ordered In0.25Al0.75Sb (#160), (11-20) surface, 8.8 Å film
functional: N12
theoretical band-gap energy: 0.83 eV